Calculated properties

1. Pb6W2O10Br3Cl (Amm2), -1% uniaxial strain along [001]: PBE average electron effective mass 1.59 m_0
2. BaAl2HfO6 (P4/mmm, no. 123): PBE mean atomic volume 10.8 Å^3/atom